First-principles data

the oxygen vacancy near the interface between Al₂O₃ and In-terminated InAs(001) (4.5 Å into the amorphous Al2O3 from interface 2, the lower cation-terminated (001) face of InAs against Al2O3, at a site bonded to 3 Al) was studied in HSE06 (remark: one site in one model; one charge is only metastable; this method missed its lab check), where its E_t − E_v (+1/0), InAs equals 0.36 eV, its thermodynamic transition level (+1/0), energy below the conduction band edge of InAs equals -0.12 eV, its Fermi level above the amorphous Al₂O₃ VBM at which charge states +1 and 0 have equal formation energy equals 2.40 eV and its E_c − E(+1/0), amorphous Al₂O₃ equals 3.04 eV.

a missing In atom near the HfO₂/InAs(001) interface, In-terminated on the InAs side (3.5 Å into the InAs from interface 2, the lower cation-terminated (001) face of InAs against HfO2, at a site bonded to 4 As) was studied in HISS (remark: one site in one model; one charge is only metastable; the defect moves or rebonds away from this site; not converged with the cell's size; the same calculation in HSE06 missed its lab check), where its E_t − E_v (+1/-1), InAs equals 0.77 eV.